Computed values

Calculations on the bcc Mo Σ13 (431)[-111] symmetric tilt grain boundary containing S (Γ = 1/1.01 atoms/nm²) with RPBE (remark: only its sign in r2SCAN was checked against measurements) yield a free-surface minus interface segregation energy per solute atom (Rice-Wang, negative = embrittling), with the solute at its as-cleaved surface site of -2.43 eV.